Computed values

Task: estimate the r2SCAN+rVV10 result for an isolated W adatom on Cu(111) whose top layer contains Mg at a fraction of 1/4 (remark: functionals disagree on its spin; the added element's arrangement is assumed).
Answer: energy change upon incorporation by exchange with a surface atom -1.547 eV

Task: estimate the r2SCAN+rVV10 result for a single Re atom adsorbed on W(100) (remark: the slab's magnetism may be an artefact).
Answer: energy change upon incorporation by exchange with a surface atom 0.132 eV